Simulation summary

| crystal | symmetry | method | result |
|---|---|---|---|
| ordered Sn0.1Ge0.9 | Cm, monoclinic | r2SCAN+rVV10 | volume 23.7 Å³ per atom |
| Ti8CuAgZn2 | I4/mmm, tetragonal | DFT-PBEsol | calculated band gap 0.00 eV |
| Rb2AuAgSe2 | C2/m, monoclinic | PET-OMAD-S (machine-learned potential) | volume 35.3 Å³ per atom |
| MgSnF6 | Fm-3m, cubic | DFT-PBEsol | shear modulus (Hill average) 38.32 GPa; Young's modulus (Hill average) 98.93 GPa; elastic constant C11 193.4 GPa; elastic constant C12 21.48 GPa; elastic constant C44 20.76 GPa |